DFT results

Calculations on tetragonal MoTiBa$_2$O$_6$ (I4/mmm, #139) with r²SCAN+U shifted to the HSE06 gap yield a theoretical absorption onset energy minus bandgap of 1.92 eV, a direct absorption onset at α = 10 μm⁻¹ of 2.46 eV, an α$_{direct}$ at λ = 589 nm of 0.11 per μm and an ideal solar conversion efficiency of a 0.5 micron thick PV cell without phonon-assisted absorption of 1.9 %. Calculations on orthorhombic MnF$_4$ (Cmce, #64) with HSE06 yield a theoretical VBM–CBM gap of 3.0 eV. Calculations on tetragonal ZrHf$_2$ (I4/mmm, #139) with r2SCAN yield a spectral width of the hyperbolic regime of 0.00 eV and an average interband contribution to Im(ε) in the 800–2500 nm range of 27. Calculations on KMnCl3 (P4/mbm) with r²SCAN+U yield a Néel temperature of 84 K, a MFA critical temperature T$_c$ of 123 K, a paramagnetic Curie temperature θ$_p$ of -146 K, a bandwidth of spin-wave excitations of 13 meV and a maximum spin wave speed c$_{max}$ of 5.9 km s⁻¹. As measured, KMnCl3 (phase not stated) has a Néel temperature of 100 K (magnetic resonance) and a Curie-Weiss temperature of -74 K (fit between 18 and 300 C, magnetic susceptibility). Calculations on orthorhombic Bi$_2$BaF$_{11}$ (Ibam, #72) with r2SCAN yield a F 2p orbital occupancy per atom of 5.6 and a normalized first moment of the occupied F 2p projected density of states about E$_F$ of -3.45 eV. With r²SCAN + SOC, we obtain for monoclinic TiSbO$_3$Cl (C2/m, #12) a spin splitting ΔE$_{VB}$ of 0.00 meV, a k-linear spin-splitting coefficient of the valence band of 0.00 eV Å, a conduction-electron spin splitting of 0.00 meV and a spin-splitting coefficient α for conduction electrons of 0.00 eV Å. With r2SCAN, we obtain for tetragonal Rh$_2$Ti$_3$ (P4/mmm, #123) a reflectance at a wavelength of 450 nm of 46 %, a reflectance at a wavelength of 550 nm of 44 %, a reflectance at a wavelength of 633 nm of 49 % and a reflectance at a wavelength of 650 nm of 50 %. With r2SCAN, we obtain for rhombohedral ordered Hf$_{0.5}$Ti$_{0.5}$Ni (R-3m, #166) a real relative permittivity (n² − k²) at 633 nm of 3.5 and an imaginary permittivity ε″ at 633 nm of 22.